r2SCAN and r2SCAN+rVV10 gives wurtz-stannite GaCd2AgSe4 (Pmn21, No. 31) (remark: signs depend on the cell's orientation) an ions' part of the Pockels coefficient (r33) of 1.15 pm/V, an ions' part of the Pockels coefficient (r23) of -0.66 pm/V, an ions' part of the Pockels coefficient (r13) of -0.58 pm/V, an ions' part of the Pockels coefficient (r51) of -0.55 pm/V and an ions' part of the Pockels coefficient (r42) of -0.46 pm/V.
r2SCAN and r2SCAN+rVV10 gives Cd2ZnSe3 (Imm2) (remark: signs depend on the cell's orientation) an ions' part of the Pockels coefficient (r42) of 0.54 pm/V, an ions' part of the Pockels coefficient (r23) of 0.49 pm/V, an ions' part of the Pockels coefficient (r51) of -0.73 pm/V, an ions' part of the Pockels coefficient (r13) of -0.45 pm/V and an ions' part of the Pockels coefficient (r33) of 0.06 pm/V.
r2SCAN and r2SCAN+rVV10 gives ordered Mg0.25Zn0.75Te (I-42m, No. 121) (remark: signs depend on the cell's orientation) an ions' part of the Pockels coefficient (r63) of 0.11 pm/V and an ions' part of the Pockels coefficient (r41) of 0.06 pm/V.
DFT (r2SCAN) predicts that Al2Y6SiS14 (P3, No. 143) (remark: signs depend on the cell's orientation) has an ions' part of the Pockels coefficient (r33) of -2.20 pm/V, an ions' part of the Pockels coefficient (r13) of 1.36 pm/V, an ions' part of the Pockels coefficient (r51) of 0.40 pm/V, an ions' part of the Pockels coefficient (r11) of -0.25 pm/V, an ions' part of the Pockels coefficient (r22) of -0.26 pm/V and an ions' part of the Pockels coefficient (r41) of 0.06 pm/V.